{"formula": "AgZnInTe3", "sg": "C2221", "case": "(130) surface", "xc": "r2SCAN meta-GGA", "ionization potential [eV]": 5.3}
{"formula": "orthorhombic MgAl₂GeN₄(0 1 0) slab", "sg": "#31", "xc": "r2SCAN+rVV10", "ionization potential [eV]": 5.0}
{"formula": "monoclinic Na₃TlFe₂O₆(1 0 1̄) slab", "sg": "#12", "xc": "r2SCAN+U", "ionization potential [eV]": 4.5}
{"formula": "monoclinic K₇Al₂Sb₅(1 0 0) slab", "sg": "#11", "xc": "r2SCAN+rVV10", "ionization potential [eV]": 2.1}
{"formula": "In(OH)3", "sg": "R-3", "case": "(02-21) surface", "xc": "r2SCAN meta-GGA", "ionization potential [eV]": 6.3}
{"formula": "orthorhombic Cs₃Y₃HgCd₂Se₉(0 1 0) slab", "sg": "#63", "xc": "r2SCAN+rVV10", "ionization potential [eV]": 3.5}
{"formula": "monoclinic K₃(SH)S(0 1 1) slab", "sg": "#14", "xc": "r2SCAN+rVV10", "ionization potential [eV]": 2.9}
{"formula": "orthorhombic NiPt₃O₆(0 2 1) slab", "sg": "#65", "xc": "r2SCAN+U+rVV10", "ionization potential [eV]": 6.1}
{"formula": "rhombohedral CrSiTe₃(0001) slab", "sg": "#148", "xc": "r2SCAN+rVV10", "ionization potential [eV]": 5.3}
{"formula": "orthorhombic ZnAl₄S₇(0 1 0) slab", "sg": "#31", "xc": "r2SCAN+rVV10", "ionization potential [eV]": 6.5}
{"formula": "rhombohedral NaBa₃TaO₆(112̄0) slab", "sg": "#167", "xc": "r2SCAN meta-GGA", "ionization potential [eV]": 3.5}
{"formula": "Ag2HgSe2", "sg": "C2/m", "case": "(20-1) surface", "xc": "r2SCAN+rVV10", "ionization potential [eV]": 5.6}
{"formula": "monoclinic ordered CuGa₀.₈₇₅Al₀.₁₂₅O₂(1 2 0) slab", "sg": "#12", "xc": "r2SCAN meta-GGA", "ionization potential [eV]": 4.9}
{"formula": "rhombohedral ZnNiF₆(011̄2) slab", "sg": "#148", "case": "spin polarisation off", "xc": "r2SCAN meta-GGA", "ionization potential [eV]": 9.9}
{"formula": "CuCd2GaTe4", "sg": "I-42m", "case": "(102) surface", "xc": "r2SCAN+rVV10", "ionization potential [eV]": 5.0}
{"formula": "rhombohedral ZnAlAsS(112̄0) slab", "sg": "#160", "xc": "r2SCAN meta-GGA", "ionization potential [eV]": 5.8}
{"formula": "Lu3SbO7", "sg": "Cmcm", "case": "(011) surface", "xc": "r2SCAN meta-GGA", "ionization potential [eV]": 6.2}
{"formula": "orthorhombic YSbSe₃(1 0 0) slab", "sg": "#62", "xc": "r2SCAN meta-GGA", "ionization potential [eV]": 5.7}
{"formula": "triclinic RbSeS₄(1 0 1̄) slab", "sg": "#2", "xc": "r2SCAN+rVV10", "ionization potential [eV]": 4.9}
{"formula": "spiroffite (Mn₂Te₃O₈)", "case": "(1 1 0) surface", "xc": "r2SCAN+rVV10", "ionization potential [eV]": 4.7}
{"formula": "monoclinic ErBiCl₆(0 0 1) slab", "sg": "#5", "xc": "r2SCAN+rVV10", "remark": "4f levels left out", "ionization potential [eV]": 8.0}
{"formula": "cubic PbTiO3", "sg": "Pm-3m", "case": "(100) surface", "xc": "r2SCAN meta-GGA", "ionization potential [eV]": 5.6, "observed": "PbTiO3 (P4mm): ionisation energy 6.9 eV (valence band maximum relative to vacuum)"}
{"formula": "rhombohedral ordered Hg₀.₂Cd₀.₈S(112̄0) slab", "sg": "#160", "xc": "r2SCAN+rVV10", "ionization potential [eV]": 6.1}
{"formula": "monoclinic AgMg₂InS₄(0 1 0) slab", "sg": "#8", "xc": "r2SCAN meta-GGA", "ionization potential [eV]": 5.8}
{"formula": "trigonal ZrP₂O₆F₂(0001) slab", "sg": "#164", "xc": "r2SCAN meta-GGA", "ionization potential [eV]": 8.3}
{"formula": "cubic Sb₄SiSe₈(1 0 0) slab", "sg": "#216", "xc": "r2SCAN+rVV10", "ionization potential [eV]": 5.1}
{"formula": "rhombohedral K₄CdAs₂(0001) slab", "sg": "#166", "xc": "r2SCAN+rVV10", "ionization potential [eV]": 2.7}
{"formula": "PbTi2O5", "sg": "Pmmn", "case": "(001) surface", "xc": "r2SCAN meta-GGA", "ionization potential [eV]": 4.9}
{"formula": "hexagonal Ba₄Ta₂O₉(0001) slab", "sg": "#176", "xc": "r2SCAN meta-GGA", "ionization potential [eV]": 3.5}
{"formula": "Hg2SiS4", "sg": "I-42m", "case": "(101) surface", "xc": "r2SCAN+rVV10", "ionization potential [eV]": 6.5}
{"formula": "orthorhombic Sr₂BeP₂(1 3 0) slab", "sg": "#36", "xc": "r2SCAN meta-GGA", "ionization potential [eV]": 3.3}
{"formula": "orthorhombic BaLaCuS₃(1 0 1) slab", "sg": "#62", "xc": "r2SCAN meta-GGA", "ionization potential [eV]": 4.3}